First-principles data

Compound	Symmetry	System	Functional	Remark	Result
o-HfO₂	Pca2₁	vacancy–Sc complex (VO–ScHf), charge +2, spin 1/2, on the O site with 3 Hf at a mean 2.10 Å, about C1 symmetry, nucleus: O with 3 Hf at 2.03 to 2.26 Å, 2.54 Å from the atom with the most spin	HSE06	the electron may be partly the host's own; the sign means little, as η is near 1	¹⁷O CQ 2.24 MHz; EFG asymmetry parameter η 0.90
surface-fluorinated bixbyite In₂O₃(111), 3.4 bridging F nm⁻²	-	recoil ejection of F from the surface, highest-lying F (2 F-In bonds to the surface) kicked 25° from the outward normal at a random open azimuth, 1.78 nm² in-plane cell, 0 K	HSE06 on r²SCAN geometries	not checked against measurements	single-point removal energy of neutral F with no geometry optimization 5.11 eV
(100) facet of δ-ZnCl₂	-	reaction Zn(py)* + pyridine(g) → Zn(py)2* (py = pyridine) at a top Zn atom (originally bonded to 4 Cl), 1.82 nm² supercell	ωB97M-V//r²SCAN+rVV10	not checked against measurements	ligand uptake energy (negative = exothermic) -1.00 eV
amorphous InGaZnO_x (In/Ga/Zn molar ratio 3/2/1)	-	O atom (bonded to 3 In and 1 Zn; 3.44 Å from the defect) at interstitial H (charge +1; as a hydroxyl; nearest metals Zn at 2.4 Å, In at 2.6 Å, Zn at 2.8 Å, Ga at 3.2 Å and Ga at 3.4 Å)	r2SCAN	not checked against measurements; a learned potential made the glass; without the cell's charged background, about 0.2 eV higher per unit of positive charge; with the core hole its sign may differ	initial-state chemical shift of the O 1s binding energy from its mean in the defect-free film -0.15 eV; initial-state O 1s core-level shift (CLS) from the same atom's binding energy in the pristine structure -0.08 eV
O-substituted ZrN(100) (9.5 N per nm² replaced, starting from the bare surface)	-	removal of one surface atom as ZrO2(g), 0.84 nm² supercell	r²SCAN+rVV10	not checked against measurements; an upper bound	energy cost of removal at the easiest site found, with any ligands abstracted from the surface 9.39 eV
α-cristobalite SiO₂(101) with 4.9 Q3 silanols (single Si-OH) per nm²	-	reaction O-SiHMe(OEt)* + O3 → O-SiH(OEt)(OOOMe)* (oxidant's insertion; following O-H* + SiHMe(OEt)2 → O-SiHMe(OEt)* + EtOH; the grafted Si is bonded to one O of the surface), 1.63 nm² supercell	transition-state theory on r²SCAN+rVV10	not checked against measurements; a lower path may exist; one determinant describes ozone poorly	log₁₀ of the rate of crossing the barrier from the gas, per free site, in s⁻¹, at p = 1 Torr and T = 100 °C -5.2; log₁₀ of the rate of crossing the barrier from the gas, per free site, in s⁻¹, at p = 1 Torr and T = 200 °C -3.7; log₁₀ of the rate of crossing the barrier from the gas, per free site, in s⁻¹, at p = 1 Torr and T = 300 °C -2.7; log₁₀ of the rate of crossing the barrier from the gas, per free site, in s⁻¹, at p = 1 Torr and T = 400 °C -2.0; log10(k/s⁻¹) from the adsorbed state at 100 °C 1.2; log10(k/s⁻¹) from the adsorbed state at 200 °C 3.3
cubic Sc2O3	Ia-3	N on O's site, charge +2, C1 symmetry, local vibrational mode: the only one, mainly a stretch of O-N	r2SCAN	its lab check passed, but had no case like this	ν_harm 1038 1/cm; localised-mode wavenumber in the harmonic approximation for ¹⁵N rather than ¹⁴N on the defect's N site 1019 1/cm; harmonic vibrational frequency with ¹⁸O substituted for ¹⁶O at an O site 1.38 Å from the defect N atom 1012 1/cm
MgO	-	Sc–Sc complex (ScMg–ScMg), most favourable atomic arrangement for each defect charge	HSE06	the pair may not be bound; not checked against measurements	lowest principal elastic dipole moment at charge +2 and EF = Ev (positive sign: defect expands the lattice) 10.7 eV; second-largest principal value of the elastic dipole tensor Pij at q = +2 with the Fermi level at the valence band edge (positive sign for expansion) 10.8 eV; elastic dipole tensor, max. principal value (q = +2, EF at VBM, > 0 for expansion) 11.3 eV
h-BN	P6₃/mmc	Be–Al complex (BeB–AlB), measured cell parameters, q = +1, total spin 1, roughly C1	PBEsol on HSE06 geometries	-	combined contribution of all aluminum atoms to the net spin magnetisation 0.01 electrons; combined contribution of all boron atoms to the net spin magnetisation 0.03 electrons; combined contribution of all beryllium atoms to the net spin magnetisation 0.01 electrons; combined contribution of all nitrogen atoms to the net spin magnetisation 1.96 electrons
amorphous InGaZnO_x (In/Ga/Zn molar ratio 1/3/6)	-	O atom (bonded to 1 Ga and 2 Zn; 2.96 Å from the defect) at an O vacancy (charge +2; the missing O was bonded to 1 In, 1 Ga and 2 Zn; nearest metals Ga at 2.2 Å, Zn at 2.2 Å, Zn at 2.3 Å, In at 2.5 Å and Zn at 2.9 Å)	r2SCAN	not checked against measurements; a learned potential made the glass; without the cell's charged background, about 0.2 eV higher per unit of positive charge; with the core hole its sign may differ	initial-state chemical shift of the O 1s binding energy from its mean in the defect-free film -0.53 eV; initial-state O 1s core-level shift (CLS) from the same atom's binding energy in the pristine structure 0.29 eV
reaction Ni(EtCp)2* + H* → Ni(EtCp)* + EtCpH* on Al-terminated Ni2Al3(10-11)	-	EtCpH: 1-ethylcyclopentadiene	rev-vdW-DF2	this method missed its lab check; the path may rise further; only an estimate, as no saddle converged	Ea relative to separately adsorbed reactants 1.04 eV
missing O atom near the interface of amorphous La₂O₃ with amorphous SiO₂	-	0.8 Å into the amorphous La2O3 from interface 2, total charge +1, reaction: H in the O vacancy → the vacancy + H on a nearby anion	r²SCAN + harmonic transition-state theory	one path at one site in one model; only H's modes are counted; no tunnelling; not checked against measurements	factor by which the forward reaction is faster with hydrogen than with deuterium at 125 °C 2.2; factor by which the forward reaction is faster with hydrogen than with deuterium at 400 °C 1.7; kr,H/kr,D at 125 °C 3.9; kr,H/kr,D at 400 °C 2.3
gallium zinc oxide (amorphous, 5 Ga per 1 Zn)	-	H atom (neighbours Ga at 1.52 Å (which has 3 O); nearest O at 2.31 and 2.80 Å) at an O vacancy holding two H (charge 0; as two H on metals; the missing O was bonded to 3 Ga; nearest metals Ga at 1.9 Å, Ga at 2.1 Å, Ga at 2.6 Å, Ga at 3.0 Å and Ga at 3.4 Å)	LAK on r²SCAN geometries	such values missed their lab check, which had only other elements; a learned potential made the glass	NQCC C_Q for ²H 0.091 MHz; EFG asymmetry parameter η 0.07
amorphous InGaZnO_x (In/Ga/Zn molar ratio 1/3/2)	-	O atom (bonded to 2 Ga and 1 Zn; 3.78 Å from the defect) at interstitial H (charge -1; as H on metal; nearest metals Ga at 1.6 Å, Zn at 2.3 Å, Zn at 2.4 Å, Ga at 2.7 Å and Zn at 3.1 Å)	HSE06 on r²SCAN geometries	such values missed their lab check; a learned potential made the glass; usually not the lowest form at this charge	oxygen-17 quadrupolar coupling C_Q 5.48 MHz
substitutional Si on the Ru site in amorphous Ru₈₀P₂₀	-	sample mean, one value per site	PBEsol on r²SCAN geometries	the same calculation in r2SCAN missed its lab check; a learned potential made the glass; sites were chosen for an easy hop of the host's atom	vacancy-hop activation energy relative to Ru self-diffusion (migration barrier difference minus binding energy) -0.53 eV
HfSiO4	I41/amd	Mn on Hf's site, charge +1, spin 2, about Cs symmetry, nucleus: Si with 4 O at 1.57 to 1.66 Å, 3.52 Å from the atom with the most spin	r²SCAN on HSE06 geometries	the ground state is unsure	N↑ − N↓ in the atom's Voronoi cell -0.016 electrons